Bi8Ni8SI in P4, No. 75
functional: DFT (r2SCAN)
resistivity × MFP, worst axis: 71.7 ×10⁻¹⁶ Ω m²

RuCa3NaO6 in R-3c, No. 167
functional: DFT (r2SCAN)
mean Bader effective charge Q_B of Na: 0.85 e
mean Bader effective charge Q_B of Ca: 1.59 e
mean Bader effective charge Q_B of Ru: 2.02 e
mean Bader effective charge Q_B of O: -1.27 e

Bi3Ho5 in Pnma, No. 62
functional: r2SCAN+rVV10
mean Bader effective charge Q_B of Ho: 1.11 e
mean Bader effective charge Q_B of Bi: -1.86 e

NpIn3F7 in Cm, No. 8
functional: DFT (r2SCAN)
volume: 20.8 Å³ per atom